- ZrTi3O8 (Pm), uniaxial [010] strain of -2.4%: WC computed Eg (direct) 2.749 eV
- Sc6Ag2Ga3Sn (I4mm): DFT (r2SCAN) crystallographic density Dx 5.691 g/cm³, ⟨dNN⟩ 2.927 angstrom, length of lattice vector a 4.694 angstrom, c 21.54 angstrom, average Ag-site bond length (8 nearest neighbors) 2.946 angstrom
- ZnSiN2 (R-3m): PET-OMAD-S (machine-learned potential) heat of formation 0.33 eV per atom
- Rb2Sn2AsBi (P3m1): hybrid DFT (HSE06) computed Eg (direct) 0.263 eV
- Ta4Co5 (I4/mmm): DFT (r2SCAN) DOS near EF (about ±0.2 eV) 1.019 states/eV per atom
- RbLiHgSe2 (I-4m2): DFT (PBEsol) electron band mass 0.12 m0
- CeZnCd (P63/mmc): DFT (r2SCAN) (remark: doubtful: it includes the strain energy of another functional's geometry) heat of formation -0.28 eV per atom
- PbSnO3 (R-3): DFT (r2SCAN) GH 22.94 GPa, aggregate Young's modulus Y (VRH) 56.71 GPa, second-order elastic constant C11 155.4 GPa, second-order elastic constant C12 59.68 GPa, second-order elastic constant C13 17.79 GPa
- Rh4NiCu (P3m1): DFT (r2SCAN) DOS near EF (about ±0.2 eV) 1.185 states/eV per atom, spin polarization P close to the Fermi level -12.58 %, largest local spin magnetic moment μ_spin 1.002 μB
- LiVTe2 (P-6m2): DFT (r2SCAN) crystallographic density Dx 5.886 g/cm³, ⟨dNN⟩ 2.737 angstrom, length of lattice vector a 3.702 angstrom, c 29.76 angstrom
- ScAsTe (P4/nmm): DFT-LDA second-order elastic constant C33 131.7 GPa, second-order elastic constant C44 37.91 GPa, ν_VRH 0.268, longitudinal sound velocity vl (polycrystalline) 4.759 km/s, vt (polycrystal) 2.681 km/s, elastic Debye temperature θD 320.8 K
- YRhH6 (R-3m): RPA@r²SCAN heat of formation -0.37 eV per atom